Compound; Space group; System; Theory; Remark; Result
AlGa3NSb3; Pm; -; HSE; -; electronic DOS in a window of about ±0.4 eV centered on the Fermi energy 0.109 states/eV per atom
InNi; P63/mmc; -; r²SCAN; -; "electronic DOS in a window of about ±0.4 eV centered on the Fermi energy 0.551 states/eV per atom; maximum zone-centre phonon frequency ω_max of the modelled cell 225.8 1/cm"
La2SbO2; I4/mmm; -; r²SCAN; -; "electronic DOS in a window of about ±0.4 eV centered on the Fermi energy 0.178 states/eV per atom; maximum zone-centre phonon frequency ω_max of the modelled cell 530.4 1/cm"
ZrTiTa4Mo6; C2/m; at 7.5 GPa; WC; -; electronic DOS in a window of about ±0.4 eV centered on the Fermi energy 0.973 states/eV per atom
PbLa3O2; Fmmm; -; HSE; -; "electronic DOS in a window of about ±0.4 eV centered on the Fermi energy 0.314 states/eV per atom; maximum zone-centre phonon frequency ω_max of the modelled cell 371.8 1/cm"
ZrTiTa2Nb4Ge4; I4mm; -; GGA-PBEsol; -; "electronic DOS in a window of about ±0.4 eV centered on the Fermi energy 0.482 states/eV per atom; maximum zone-centre phonon frequency ω_max of the modelled cell 316.7 1/cm; excess enthalpy over a mechanical mixture of P4mm TiTaNb2Ge2 and P4mm ZrTaNb2Ge2 5.320 meV/atom"
PdTaHfSi2; Cm; -; optB88-vdW; -; electronic DOS in a window of about ±0.4 eV centered on the Fermi energy 0.347 states/eV per atom
V3HfO8; Immm; -; GGA-PBEsol; -; "electronic DOS in a window of about ±0.4 eV centered on the Fermi energy 0.463 states/eV per atom; spin polarization near the Fermi level 87.70 %; shear modulus (VRH average) 108.6 GPa; VRH Young's modulus 282.6 GPa; maximum zone-centre phonon frequency ω_max of the modelled cell 749.4 1/cm; largest atomic spin magnetic moment 0.888 Bohr magnetons"
Cr8VTa3; P-4m2; -; LDA; -; electronic DOS in a window of about ±0.4 eV centered on the Fermi energy 1.150 states/eV per atom
ThGeSe; I4/mmm; -; optB86b-vdW; -; electronic DOS in a window of about ±0.4 eV centered on the Fermi energy 0.235 states/eV per atom
Sn4HgCd3S4; Cm; +2% [001] uniaxial strain; r²SCAN; -; electronic DOS in a window of about ±0.4 eV centered on the Fermi energy 0.198 states/eV per atom
Mg4Au4Cd3Ga; P-43m; -; r²SCAN; doubtful; electronic DOS in a window of about ±0.4 eV centered on the Fermi energy 0.422 states/eV per atom